Sc3Ni4Ge4 (space group Immm) was studied in linear response in r²SCAN, where its electron-phonon coupling λ equals 0.29.